Crystal & Case & Functional & Remark & BDE(0 K) [eV] \\
\hline
vapor-phase elimination of atomic H from SnH$_{3}$F to give SnH$_{2}$F & - & B2GP-PLYP-D3(BJ)//ωB97X-D3(BJ) & not checked against measurements & 3.11 \\
gas-phase dissociation ZnEtBr → ZnEt + Br & - & CCSD(T)//ωB97X-D3(BJ) & not checked against measurements & 4.13 \\
the gas-phase dissociation HCN → CH + N & parent molecule: hydrogen cyanide & r²SCAN-D4//ωB97X-D3(BJ) & not checked against measurements & 9.55 \\
the gas-phase dissociation Al(CF3)Cl → Al(CF3) + Cl & - & PBE0-D3(BJ)//ωB97X-D3(BJ) & not checked against measurements & 3.54 \\
vapor-phase elimination of atomic Br from MoOClBr to give MoOCl & - & CCSD(T)//ωB97X-D3(BJ) & not checked against measurements; some of this molecule's thresholds have a large triples correction & 3.74 \\
the gas-phase dissociation Hf(SiMe3)Cl3 → Hf(SiMe3)Cl2 + Cl & - & ωB97M-V//ωB97X-D3(BJ) & not checked against measurements & 5.54 \\
vapor-phase elimination of atomic H from CH$_{2}$Cl to give CHCl & - & CCSD(T)//ωB97X-D3(BJ) & not checked against measurements; a ground state's spin is unsure; spin-contaminated & 4.33 \\
gas-phase dissociation MeNHNH2 → N2H3 + CH3 & parent molecule: methylhydrazine & B2GP-PLYP-D3(BJ)//ωB97X-D3(BJ) & not checked against measurements & 2.66 \\
vapor-phase elimination of atomic O from TeOF$_{3}$ to give TeF$_{3}$ & - & r²SCAN-D4//ωB97X-D3(BJ) & not checked against measurements & 3.14 \\
the gas-phase dissociation CH2CN → CHCN + H & parent molecule: cyanomethyl radical & r²SCAN-D4//ωB97X-D3(BJ) & not checked against measurements & 4.21 \\
vapor-phase elimination of atomic Cl from ZrCl$_{3}$(O$_{2}$CH) to give ZrCl$_{2}$(O$_{2}$CH) & - & B2GP-PLYP-D3(BJ)//ωB97X-D3(BJ) & not checked against measurements & 4.75 \\
gas-phase dissociation BBr3(NCMe) → BBr2(NCMe) + Br & NCMe: acetonitrile & CCSD(T)//ωB97X-D3(BJ) & not checked against measurements & 3.01 \\